Calculated properties

Crystal; Space group; Theory; Energy of mixing from Li2BaMgP2O8 and Li2BaMgAs2O8 in the P-3 structure [meV/atom]
As1 Ba1 Li2 Mg1 O8 P1; P3; PBEsol+D3; 6.295